DFT results

GGA-PBEsol run on BaScAgSe3 in P21/m, -0.8% biaxial strain in the (001) plane finished: orientationally averaged effective hole mass (harmonic average) = 0.384 m₀, energy difference ΔE with respect to the unstrained lattice = 0.798 meV atom⁻¹, mean in-plane stress (negative in compression) = -0.581 GPa
LDA run on Cu₄AgAl₅ in #123, uniaxially strained by +2.4% along [110] finished: theoretical energy gap = 0.00 eV